* Ru(0001), with a quarter layer of O in hcp hollows (2×2), C atom (in C4H10Ga; bonded to 3 H and C; one of 2 alike) of reacted GaEt3 (split into C4H10Ga (on Ru) and C2H5 (on Ru)), coverage 0.99 per nm²: r2SCAN ΔSCF on r2SCAN+rVV10 geometries (remark: not checked against measurements; other products may be lower) C 1s core-electron binding energy shift (ΔCEBE) from C bonded to 3 H and C in an isolated GaEt3 molecule, with the adsorbate-free slab's work function added -1.01 eV, initial-state part of the C 1s shift (relative to C bonded to 3 H and C in gaseous GaEt3, after adding the adsorbate-free surface's work function) 1.63 eV, final-state (screening) part of the C 1s shift (relative to C bonded to 3 H and C in gaseous GaEt3, after adding the adsorbate-free surface's work function) -2.64 eV
* clean 2×1-reconstructed Si(001) surface, band of the rock of GeH2 bonded to Ge and Si (mixed with the rock of GeH2 bonded to Ge; motion of the slab's own bonds; one mode per cell) at the reacting site after the step Ge2H6(g) → Ge2H5* + H* (at neighbouring atoms of two dimers in one row (bare Si and bare Si)), 2.4 nm² cell: DFT (PBEsol) (remark: not checked against measurements; the product may have lower forms; less sure, as it couples to atoms that were held; rough, from few k-points) absolute IR intensity A per cell (E ∥ surface, both directions summed) 41 km/mol
* gas-phase reaction ScCp3 + NH3 → ScCp2(NH2) + CpH: transition-state theory on PBE0-D3(BJ) (remark: not checked against measurements; the saddle lies below the separated products; the barrier from the reactants' complex may be much higher) log10 k_eff (s⁻¹) per molecule at 100 Pa co-reactant pressure and 200 °C 0.7, log10 k_eff (s⁻¹) per molecule at 100 Pa co-reactant pressure and 300 °C 1.0, log10 k_eff (s⁻¹) per molecule at 100 Pa co-reactant pressure and 400 °C 1.3
* dried amorphous SiO2, with strained, exposed Si and 1.4 free OH per nm², reaction O-H* + Hf(NMe2)4 → O-Hf(NMe2)3* + HNMe2 (Hf(NMe2)4 = tetrakis(dimethylamido)hafnium) at a full inhibitor layer of butanethiol (bound by BuSH → C4H9S* + H*; 0.7 per nm²), 1.45 nm² cell, gas at 10 Pa: transition-state theory on r2SCAN+rVV10 (remark: not checked against measurements; from a constrained structure, not a true saddle; one patch of a glass that a learned potential made; the slab has a lower form; with estimated vibrations) log10 of the net rate per site in s⁻¹ at 150 °C, ignoring competing reactions -0.1, log10 of the net rate per site in s⁻¹ at 250 °C, ignoring competing reactions 1.3, log10 of the net rate per site in s⁻¹ at 350 °C, ignoring competing reactions 0.0
* Mo(110), with half a layer of O in threefold hollows (2×1), O atom (bonded to H and C, and to 2 Mo of the surface) of intact adsorbed hexafluoroacetylacetone (enol), coverage 0.89 per nm²: PBEsol ΔSCF on r2SCAN+rVV10 geometries (remark: not checked against measurements; at best metastable, as a reacted form is lower) core-level O 1s binding-energy shift (relative to O bonded to H and C in gaseous Hhfac, after adding the adsorbate-free surface's work function) -1.41 eV
* the aqueous cleavage of the Si-N bond of Si(NH2)F2-NH2 (a cluster model of silicon nitride) by acid hydrolysis with H3O⁺, 3 further explicit waters, etchant at 1 mol/L, associative path: PBE0-D3(BJ)/SMD//B3LYP-D4 (remark: this method missed its lab check; in ωB97M-V/SMD it lies below a neighboring minimum, so is no barrier from that side) Gibbs free energy of TS3 (H transfer) relative to the separated reactants at 25 °C -36.5 kJ/mol
* amorphous Ga2O3, Ga atom (neighbours O at 1.88, 1.92 and 1.93 Å; nearest metal Ga at 3.06 Å; 1.87 Å from the defect) with the most spin in its sphere at an O vacancy (charge +1; the missing O was bonded to 3 Ga; nearest metals Ga at 1.9 Å, Ga at 2.4 Å, Ga at 3.0 Å, Ga at 3.2 Å and Ga at 3.7 Å): DFT (r2SCAN) (remark: not checked against measurements; a learned potential made the glass; this method's Ga and In couplings were 30 to 70% too small in two measured radicals; the isotropic part lacks core polarization; this form is never the stable one in HSE06) A_iso(⁶⁹Ga) 3911 MHz, ⁶⁹Ga principal hyperfine coupling (smallest in magnitude) 3832 MHz, ⁶⁹Ga hyperfine tensor eigenvalue of second-largest magnitude 3834 MHz, principal ⁶⁹Ga HFCC (largest in magnitude) 4068 MHz
* 4H-SiC (space group P6₃mc, hexagonal), point defect O_C, in its lowest form at each charge: hybrid DFT (HSE06) (remark: not checked against measurements) minimum principal component of the elastic dipole tensor for q = 0 (positive = expansive) -8.9 eV, intermediate eigenvalue of the elastic dipole tensor in charge state 0 (positive for lattice expansion) 2.8 eV, largest principal value of the elastic dipole tensor in charge state 0 (positive for lattice expansion) 16.8 eV
* wet-etch step in which HBr in water breaks the W-O bond of the WO₃ cluster model WO₂(OH)-OWO₂OH, 3 further explicit waters, etchant at 1 mol/L, its parts already together, a path on which the metal first binds the new group: ωB97M-V/SMD//B3LYP-D4 (remark: this method missed its lab check; the metal has fewer neighbors than in many solids, so may react far more easily than its film; the metal may hold too few waters; ωB97M-V's barriers on metals are below measured ones; forms with a further bridge, which can be much lower, were left out) ΔG‡ component at 25 °C from the electronic energy in vacuum 132.8 kJ/mol, continuum solvation component of the Gibbs free energy barrier at 25 °C -93.3 kJ/mol, contribution of the zero-point energy change to the free energy of activation at 25 °C 2.8 kJ/mol, thermal enthalpy correction to ΔG‡ (excluding ZPE) at 25 °C -1.6 kJ/mol, contribution of the entropy of activation to ΔG‡ at 25 °C (−TΔS‡) 2.7 kJ/mol
* amorphous SiBCN with 8% H (modelled as Si28B24N54C8H10), one H2 molecule: transition-state theory on r2SCAN+rVV10 (remark: not checked against measurements; the glass is a bond-switching model; for the intact gas, which may also react with the glass; uncertain by an order of magnitude or more; a real film may be far more permeable) log₁₀[P/(mol m⁻¹ s⁻¹ Pa⁻¹)] for the dilute gas at 25 °C, 5-cell median -20.7, log₁₀[P/(mol m⁻¹ s⁻¹ Pa⁻¹)] for the dilute gas at 200 °C, 5-cell median -17.9, log₁₀[P/(mol m⁻¹ s⁻¹ Pa⁻¹)] for the dilute gas at 400 °C, 5-cell median -16.5
* the gas-phase dissociative ionization e⁻ + HfOBr2 → HfBr2⁺ + O + 2 e⁻: CCSD(T)//ωB97X-D3(BJ) (remark: not checked against measurements) thermodynamic threshold (T = 0 K) 14.83 eV
* neutral Ti atom interacting with a neutral Fe atom in vacuum, lowest electronic state found, positive if the Fe end is positive: scalar-relativistic r2SCAN permanent dipole moment (PDM) at R = 0.5 Å -1.30 D, permanent dipole moment (PDM) at R = 0.6 Å 1.73 D, permanent dipole moment (PDM) at R = 0.7 Å -0.87 D, permanent dipole moment (PDM) at R = 0.8 Å -1.95 D, permanent dipole moment (PDM) at R = 0.9 Å -2.36 D, permanent dipole moment (PDM) at R = 1 Å -2.43 D
* clean (111) surface of copper, one impact of a neutral 25 eV Ar atom, incident along the normal, aimed at a point 0.1 Å from the middle of the widest gap between the top atoms, on a line that passes 1.36 Å from Cu at the top and 1.47 Å from Cu at the top, slab at 0 K, depths below the host's highest atom, negative above it: r2SCAN molecular dynamics (remark: one trajectory, not a mean) distance of the incident particle from the nearest target atom 1.2 fs into the simulation 3.96 Å, distance of the incident particle from the nearest target atom 7.1 fs into the simulation 3.36 Å, distance of the incident particle from the nearest target atom 13 fs into the simulation 2.78 Å, distance of the incident particle from the nearest target atom 19.1 fs into the simulation 2.24 Å, distance of the incident particle from the nearest target atom 25.5 fs into the simulation 1.80 Å, distance of the incident particle from the nearest target atom 30.1 fs into the simulation 1.64 Å
* HF adsorbate on a clean amorphous HfO₂ substrate, coverage 0.84 per nm², reacted: split into F (on Hf) and H (on O), 1 F-H bond opened: HSE06-D3//r2SCAN+rVV10 (remark: not checked against measurements; one small patch, and a learned potential made the glass; other products may be lower) reaction energy for chemisorption from the gas, with reaction at the surface (negative = exothermic) -2.79 eV
* an isolated pair of neutral Mg and Ba atoms, lowest electronic state found, relative to the separate atoms: scalar-relativistic MP2 (remark: not checked against measurements; less sure, as one determinant describes the pair poorly) interaction energy at a separation of 0.45 Å 1675.8 eV, interaction energy at a separation of 3.25 Å 0.755 eV, interaction energy at a separation of 3.5 Å 0.512 eV
* the gas-phase dissociative ionization e⁻ + Si(vinyl) → Si + C2H3⁺ + 2 e⁻: CCSD(T)//ωB97X-D3(BJ) (remark: not checked against measurements) thermodynamic threshold (T = 0 K) 12.03 eV
* a-In–Ga–Zn–O with cation ratio In:Ga:Zn = 1:3:2, O atom (bonded to 3 Ga; 3.50 Å from the defect) at interstitial H (charge +1; as a hydroxyl; nearest metals Ga at 2.5 Å, Ga at 2.6 Å, In at 2.9 Å, In at 3.3 Å and Zn at 3.5 Å): DFT (r2SCAN) (remark: such values missed their lab check; a learned potential made the glass) ¹⁷O quadrupolar coupling constant C_Q 5.29 MHz, electric field gradient asymmetry parameter 0.22
* electron-impact cracking of AuCl(PF₃) gas to AuCl⁺ + PF₃ + 2e⁻: B2GP-PLYP-D3(BJ)//ωB97X-D3(BJ) (remark: not checked against measurements) thermodynamic threshold (T = 0 K) 12.85 eV
* NiCl₂ (10-14) surface, reaction Ni* + 2 Cl* + THF(g) → Ni vacancy + NiCl2(THF)(g) at a top Ni atom (originally bonded to 5 Cl), 1.44 nm² cell: rev-vdW-DF2//r2SCAN+rVV10 (remark: not checked against measurements) energy of the overall reaction per atom removed 2.03 eV
* dissociative (e,2e) ionization of gas-phase Nb(NH₂) to Nb⁺ and neutral NH₂: ωB97M-V//ωB97X-D3(BJ) (remark: not checked against measurements; an atom's spin-orbit lowering may be too small) thermodynamic threshold (T = 0 K) 10.42 eV
* Ta(110)-supported Pt6 cluster, lowest form found, unreacted with the surface: DFT (PBEsol) (remark: the same calculation in r2SCAN+rVV10 missed its lab check; the program warned about an electronic state) E_bind per atom, free-atom reference (positive = stable) 7.70 eV
* low-density a-InGaZnO₄ (ρ = 5.24 g/cm³), Zn atom (bonded to 4 O; 2.51 Å from the defect) at interstitial H (charge -1; as H on metal; nearest metals In at 1.8 Å, Zn at 2.0 Å, Zn at 2.4 Å, Zn at 2.5 Å and In at 3.2 Å): DFT (r2SCAN) (remark: such values missed their lab check; a learned potential made the glass; usually not the lowest form at this charge) QCC C_Q for Zn-67 16.1 MHz, electric field gradient asymmetry parameter 0.66
* surface reaction SiHCl₃_ads → SiHCl₂_ads + Cl_ads on single-crystal Rh(211): harmonic transition-state theory on RPBE//rev-vdW-DF2 (remark: it probably has a faster way to split; the saddle is mainly another motion than the bond's breaking; further bonds break past the saddle) lg(k_rev/s⁻¹) at 300 °C, site-normalised, unit coverages -4.6, log10 of the reactive sticking coefficient at 300 °C -6.7
* decomposition of adsorbed CH₂N to adsorbed HCN and adsorbed H on silicon-terminated HfSi(210) (indexed with b < c < a): rev-vdW-DF2 (remark: not checked against measurements) reaction energy at infinite separation of the adsorbed species 0.64 eV
* CuAl₂ intermetallic (space group I4/mcm, tetragonal), Br interstitial migration, at the highest saddle for diffusion in three dimensions, Br next to 4 Al and 4 Cu, host Al displaced off the lattice sites: DFT (r2SCAN) Br Bader charge -0.84 e, V_Bader(Br) 21.3 Å^3
* aqueous half-reaction [Pt(OH)2(H2O)4]²⁺ + 2 H⁺ + 2 e⁻ ⇌ [Pt(H2O)4]²⁺ + 2 H2O: LC-ωPBE-D3(BJ)/SMD//B3LYP-D4 with no outer waters (remark: the same calculation in ωB97M-V/SMD missed its lab check; the method's mean absolute error on like measurements is 0.44 V) standard electrode potential vs SHE 1.25 V
* wurtzite GaN (space group P63mc), vacancy of Ga next to interstitial F, in its lowest form at each charge: DD-r2SCAN (remark: not checked against measurements) relaxation volume in charge state -1 with the Fermi level at the valence band maximum 7.3 Å^3, V_rel (q = -1, EF = CBM) 1.3 Å^3, biaxial strain coefficient of the formation energy ((001) plane, tensile strain positive) in charge state -1, Fermi energy at the valence-band maximum -113 meV/%, dE_f/dε for uniaxial stress ∥ [100] (ε > 0 in tension, q = -1, EF = E_VBM, min. over orientations) -66 meV/%, max ∂E_form/∂ε for [100] uniaxial stress, tension positive, maximum taken over orientations, charge state q = -1, εF = VBM -16 meV/%
* electron-induced dipolar dissociation of gaseous AsO₂I into AsO₂⁻ and I⁺: CCSD(T)//ωB97X-D3(BJ) (remark: not checked against measurements) thermodynamic threshold (T = 0 K) 8.26 eV
* gas-phase reaction Cr(Me-amd)3 + H2O → Cr(OH)(Me-amd)2 + HMe-amd, Me-amd: N,N'-dimethylacetamidinato: PBE0-D3(BJ) (remark: not checked against measurements; the saddle lies below the separated products; a lower saddle may have been missed; the barrier from the reactants' complex may be much higher) ΔH‡ (298 K), one step, relative to separated reactants 21.5 kJ/mol, entropic term ΔS‡ of the one-step barrier at 298 K and 1 bar, measured from separated reactants -189 J/(mol K)
* hydroxylated MgO(111), with 13.1 bridging OH per nm², surface O atom (bonded to H and 3 Mg; level with the surface's top heavy atom; one of 12 alike): PBEsol ΔSCF on r2SCAN+rVV10 geometries O 1s binding energy (referenced to the vacuum level, calibrated to one measured line) 534.40 eV, O 1s chemical shift referenced to the substrate's own O 1s line 2.04 eV
* gas-phase dissociative ionization e⁻ + IrCp(C2H4)2 → IrCp(C2H4) + C2H4⁺ + 2 e⁻: ωB97M-V//ωB97X-D3(BJ) (remark: not checked against measurements) thermodynamic threshold (T = 0 K) 12.35 eV
* the gas-phase reaction SnH3(iPr) → SnH2 + C3H8: CCSD(T)//PBE0-D3(BJ) (remark: not checked against measurements) single-step enthalpy barrier at 298 K 203.8 kJ/mol